crystal  space group  case  measured  functional  remark  result
Hf2NiPt5  P-62m, hexagonal  -  -  DFT-r2SCAN  -  average volume per atom 15.6 Å^3/atom
CsScTe2  R-3m, rhombohedral  -  -  r2SCAN+rVV10  -  average volume per atom 35.4 Å^3/atom
BaIn2O4  Pnma, orthorhombic  Sn dopant on an In site (Sn_{In})  -  a hydrogen-like model (on r2SCAN+rVV10's band mass)  a hydrogen-like estimate  HSE06 donor charge transition level below the conduction band minimum 0.02 eV; ionisation energy of the defect's deepest level with respect to the nearer band edge (HSE06) 0.02 eV
BO4Ta  I41/amd, tetragonal  gap: HSE06, wavelength: 589, thickness: 500  -  an independent-particle absorption spectrum (r2SCAN, shifted to HSE06's gap)  -  calculated energy of the absorption threshold above the fundamental gap 0.18 eV; variation of the optical absorption onset with polarisation 0.17 eV; α(589 nm) 0.00 per μm; maximum theoretical power conversion efficiency (PCE) of a solar absorber layer 500 nm thick 0.0 %; refractive index at 589 nm 2.13; birefringence (λ = 589 nm) 0.059
Al2Ir2Sr  P4/nmm, tetragonal  -  -  DFT-r2SCAN  -  total magnetic moment per atom 0.00 Bohr magnetons per atom
Pa3Sb  Pm-3m  (110) surface  -  DFT-PBE  -  E_vac − EF 3.34 eV
Co2Ga16HTi4  I4mm, tetragonal  treated as non-magnetic  -  DFT-r2SCAN  -  calculated band-gap energy 0.00 eV
anti-litharge CuI  -  -  CuI (F-43m): band gap 3.0 eV  DD-r2SCANH with spin-orbit coupling  -  calculated band-gap energy 3.05 eV
Hf2LiMgSi2  P-4m2, tetragonal  (001) facet  -  DFT-PBE  -  surface energy per unit area 1.09 J/m^2
defect chalcopyrite HgGa2S4  I-4  interstitial H  -  r2SCAN, against HSE06's band edges  -  depth of the hydrogen interstitial donor level below the conduction band edge 0.05 eV; EA − EV 2.61 eV; deepest defect energy level (above the VBM or below the CBM, whichever is closer) 0.05 eV
B2 PtAl  Pm-3m  -  -  DFT-PBE  -  total magnetic moment per atom 0.00 Bohr magnetons per atom
C11HgW12  P-6m2, hexagonal  -  -  DFT-r2SCAN  -  E_form -0.10 eV per atom
Tl-doped SnS (10^19.7 cm⁻³) grown at 700 °C with an anion share of 0.9  -  -  -  HSE (33% exact exchange) defect energies in mass action  in holes, at the solubility limit  base-10 logarithm of the doping limit per cm³ 20.22
Sr2BeBr6  C2  -  -  r2SCAN+rVV10  -  mass per unit volume 4.05 g/cm3; energy relative to competing phases 48 meV/atom; cohesive energy 3.80 eV per atom
OsPS  P21/c, monoclinic  -  -  DFT-r2SCAN  -  average volume per atom 15.2 Å^3/atom
Ba3GaIr2  P-31m, trigonal  (11-20) facet  -  DFT-r2SCAN  -  surface energy per unit area 0.48 J/m^2